Computed values

orthorhombic Rb₂PdO₂ [Immm, #71] was studied in r2SCAN+rVV10, where its energy of formation equals -1.18 eV/atom.